First-principles data

HSE06-D3(BJ)//r²SCAN+rVV10 with a CCSD(T) cluster correction gives the reaction O-H* + MoO2Cl2 → O-MoO2Cl* + HCl (first ligand exchange) on Si(100)-(2×1), with one OH and one H on each dimer, and every OH on the same side of the row (1.18 nm² cell) (remark: not checked against measurements) an energy required to desorb the gaseous product of 0.18 eV. r²SCAN+rVV10 gives monoclinic (P21/c) ZrO2 with Si on 12.5% of the cation sites (stress-free, one quasi-random Zr28Si4O64 cell) (remark: not checked against measurements; the monoclinic phase is strongly distorted; a more distorted form of the stress-free monoclinic phase is lower) a Hill bulk modulus, BH of 175 GPa and a Hill average of the shear modulus, μH of 70 GPa. r²SCAN + harmonic transition-state theory predicts that an O vacancy near the interface of monoclinic-phase HfO2(001) on an amorphous SiO2 layer (5.9 Å into the monoclinic HfO2 from interface 1, total charge +1, reaction: H in the O vacancy → the vacancy + H on a nearby anion) (remark: one path at one site in one model; a doubtful saddle; no saddle lies above both ends; only H's modes are counted; no tunnelling; not checked against measurements) has a forward kinetic isotope effect, kH/kD, at 125 °C of 0.7 and a forward kinetic isotope effect, kH/kD, at 400 °C of 0.8. r2SCAN predicts that one Cl atom replacing one O atom in amorphous In-Ga-Zn oxide (In:Ga:Zn atomic ratio 1:1:4) (at an O site originally bonded to Zn at 1.97 Å, Zn at 1.97 Å, In at 2.08 Å, In at 2.48 Å, Fermi level at the conduction band minimum, against ½Cl2 and ½O2) (remark: a learned potential made the glass; not checked against measurements; one site in one model; includes a lasting rearrangement of the glass) has a formation energy at charge +1 of 0.76 eV. r2SCAN gives the point defect C_O in Mg1 O1 a Bader charge of the C atom in charge state +4 of 0.57 e, a Bader charge of the C atom in charge state +1 of -1.12 e, a Bader charge of the C atom in charge state 0 of -1.75 e, a Bader charge of the C atom in charge state -1 of -2.40 e and a Bader charge of the C atom in charge state -2 of -3.03 e. DD-PBE0 on HSE06 geometries gives the point defect H_i in m-ZrO2 (charge 0, spin 1/2, about C1 symmetry, nucleus: Zr with 7 O at 2.05 to 2.29 Å, 3.32 Å from the atom with the most spin) (remark: hardly checked against measurements for such a metal; this charge is never the stable one; the orbital term is left out, and may be large; the isotropic part lacks core polarization) a ⁹¹Zr anisotropic hyperfine coupling constant b (A∥ = a + 2b) of -1.67 MHz. PBEsol gives carbon solute at the Σ9 (114)[1-10] coincidence-site-lattice symmetric tilt boundary in bcc tungsten (one solute atom per 0.85 nm²) (remark: the same calculation in r2SCAN missed its lab check) an E_seg at the most stable segregation site, relative to an interstitial site in bulk W (negative if bound) of -3.19 eV. r²SCAN-D4//ωB97X-D3(BJ) predicts that the gas-phase dissociative electron attachment e⁻ + Co(NMe2)2 → Co(NMe2)⁻ + NMe2 (remark: not checked against measurements) has a thermochemical reaction threshold ΔE(0 K) of 1.95 eV. r2SCAN predicts that an O atom (bonded to 3 In and 1 Zn; 3.78 Å from the defect) at an O vacancy (charge 0; the missing O was bonded to 3 In; nearest metals In at 1.8 Å, In at 1.9 Å, In at 2.7 Å, Zn at 3.0 Å and Zn at 3.3 Å) in indium zinc oxide (amorphous, 1 In per 1 Zn) (remark: not checked against measurements; a learned potential made the glass; with the core hole its sign may differ) has an initial-state O 1s core-level binding energy shift relative to the O average in the defect-free film of 0.22 eV and an O 1s binding energy shift without final-state effects, relative to the same atom in the absence of the defect of -0.19 eV. HSE06 ΔSCF on r²SCAN geometries gives an O atom (neighbours Ga at 1.87 Å (which has 4 O), Ga at 1.95 Å (5 O), In at 2.16 Å (5 O), Zn at 2.24 Å (6 O)) in amorphous indium gallium zinc oxide with an atomic ratio of In:Ga:Zn = 2:2:1 (defect-free, quenched sample 3) (remark: not checked against measurements; a learned potential made the glass) a XPS chemical shift ΔEb of the O 1s level relative to its mean in the defect-free film of 0.62 eV. r²SCAN+rVV10 gives TaCl5 adsorbed at the a-Al2O3 surface with an F density of 7.2 per nm² (coverage 0.90 per nm², intact) (remark: not checked against measurements; one small patch, and a learned potential made the glass; the surface is metastable, as it has a lower form; a bond of the surface opens) a ΔE_ads (negative means binding) of -1.49 eV. r2SCAN gives an In atom (bonded to 5 O; to 6 O without the defect; 2.56 Å from the defect) at an O vacancy holding one H (charge -1; as H on metal; the missing O was bonded to 3 In and 1 Ga; nearest metals In at 2.2 Å, In at 2.2 Å, Ga at 2.6 Å, In at 2.9 Å and In at 3.0 Å) in amorphous indium gallium zinc oxide with an atomic ratio of In:Ga:Zn = 4:1:1 (remark: not checked against measurements; a learned potential made the glass; metals trap two of the electrons, and in HSE06 such forms are almost never as stable as charge +1; includes a lasting rearrangement of the glass; without the cell's charged background, about 0.2 eV higher per unit of positive charge; with the core hole its sign may differ) an initial-state In 1s core-level binding energy shift relative to the In average in the defect-free film of 0.27 eV and an In 1s binding energy shift without final-state effects, relative to the same atom in the absence of the defect of 0.08 eV.